- CaMnIrGe₂ [I4̄m2, tetragonal], nickel at the iridium position (Ni(Ir)), 11.1% Ni: r2SCAN density of states within about 0.4 eV of the Fermi level 0.388 states/eV per atom, spin polarisation near the Fermi level 13.69 %, net spin moment of the cell 27.23 μB, largest spin moment on one atom 3.460 μB
- NaTl₂MnCl₆ [I4/m, tetragonal], cadmium at the sodium position (Cd(Na)), 1 in 5: r2SCAN net spin moment of the cell 21 μB, largest spin moment on one atom 3.951 μB
- Fe2Te [P-3m1], In substituting for Fe (10-fold site), 1 in 16: HSE06+D3(BJ) density of states within about 0.4 eV of the Fermi level 0.175 states/eV per atom, spin polarisation near the Fermi level -45.62 %, net spin moment of the cell 45.07 μB, largest spin moment on one atom 3.110 μB
- Ca₃Ga₅ [P2₁/m, monoclinic], silicon at the gallium position (Si(Ga)) (site 1 of 3), 1 in 20: PBEsol substitution energy 0.00 eV
- ordered MoSi₀.₅Ge₁.₅ [Cm, monoclinic]: PBEsol bulk modulus 189 GPa
- WNi₂Cu(110) surface [P4/mmm, tetragonal], 5.6 Å film: r2SCAN+rVV10 (remark: doubtful: it includes the strain energy of another functional's geometry) surface energy 2.96 J/m2
- HfTi2Ge2 [P4/mbm]: PET-OMAD-S (machine-learned potential) elastic constant C44 84.14 GPa, Poisson's ratio (Hill average) 0.234, longitudinal speed of sound in a polycrystal 5.290 km/s, transverse speed of sound in a polycrystal 3.117 km/s, elastic Debye temperature 404.2 K
- RuIr₃(101̄1) surface [P6₃/mmc, hexagonal], 9.6 Å film: PBEsol surface energy 3.17 J/m2
- ScInS₃, freestanding sheet: r2SCAN ionization energy 6.77 eV
- chalcostibite CuSbS₂ [Pnma, orthorhombic], silicon at the sulfur position (Si(S)) (3-fold site), 1 in 16: r2SCAN calculated widest gap near the Fermi level 0.347 eV, calculated gap between filled and empty levels 0.000 eV; vs lab value: CuSbS2 (Pnma): optical gap = 1.5 eV (surface oxidised to antimony oxide, optical measurements)
- ZrRuIrAl [F4̄3m, cubic], neutral zirconium on the ruthenium site (Zr(Ru)), 32-atom cell, from the pure elements: r2SCAN defect formation energy 2.61 eV
- Lu2SnCl2 [P-3m1]: HSE06+D3(BJ) (remark: doubtful: it includes the strain energy of another functional's geometry) energy of formation -1.58 eV/atom
- ZrRh₃Zn₂(101̄0) surface [P3̄m1, trigonal], 7.5 Å film: HSE03 calculated band gap 0.00 eV
- Ti₅Ru₄Al(101) surface [P4/mmm, tetragonal], 12.0 Å film: HSE06 work function 3.65 eV
- Sc₃RuRh₂Ga₃ [P6̄2m, hexagonal], neutral gallium on the rhodium site (Ga(Rh)), 27-atom cell: r2SCAN density of states within about 0.4 eV of the Fermi level 0.622 states/eV per atom
- Rb₂InBiBr₅Cl [P1, triclinic]: PBEsol volume 37.9 Å³/atom